Simulation summary

formula & symmetry & method & lattice parameter a [Å] & length of lattice vector c [Å] & volumetric mass density [g/cm^3] & average nearest-neighbor distance [Å] \\
\hline
Pb2GeSiP4 & I-4 & DFT-r2SCAN & 6.733 & 8.204 & 5.706 & 2.431 \\